{"formula": "α-Ga2O3:Ti (R-3c) with Ti_Ga on 3.12% of Ga sites, 1.3×10²¹ cm⁻³", "case": "neutral dopants repeated periodically, r2SCAN lattice constants of the undoped host, site symmetry 1, SOC neglected", "xc": "r2SCAN", "remark": "not checked against measurements; another form is close in energy, and other methods may prefer it; dopant states pin the Fermi level, so the carrier count is an estimate", "Fermi energy measured from the bottom of the conduction band [eV]": 0.158}
{"formula": "wurtzite GaN with Be on 16.7% of the cation sites and Ge on 16.7% of the cation sites", "case": "stress-free, one quasi-random Ga32Be8Ge8N48 cell", "xc": "r²SCAN+rVV10", "Ga effective coordination number": 4.0, "d_mean(Ga), bond length [Å]": 1.935, "Be effective coordination number": 3.8, "d_mean(Be), bond length [Å]": 1.795, "Ge effective coordination number": 4.0, "d_mean(Ge), bond length [Å]": 1.870}
{"formula": "β-Si3N4(0001) functionalized with 6.0 NH2 and 6.0 NH per square nanometer", "case": "reaction N-SiF3* + NH3 → N-SiF2(NH2)* + HF (co-reactant's ligand exchange; following N-H* + SiF4 → N-SiF3* + HF; the grafted Si is bonded to one NH of the surface), lateral cell size 1.50 nm²", "xc": "r²SCAN+rVV10", "difference in surface-normal dipole per cell, reacted surface without any gaseous product minus the step's starting surface (positive towards the vacuum) [e Å]": 0.04}
{"formula": "O_i near the a-Al2O3/a-In3GaZn2O8 interface", "case": "d = 5.6 Å from interface 1 into a-Al2O3, first shell: 1 Al / 1 O (charge 0), 3 Al (charge -2)", "xc": "HSE06", "remark": "one site in one model", "net spin moment, q = 0 [μB]": 0.00, "distance from the O atom to its nearest bonded neighbour, O, charge state 0 [Å]": 1.452, "IAO-based partial atomic charge on O at total charge 0 [e]": -0.46}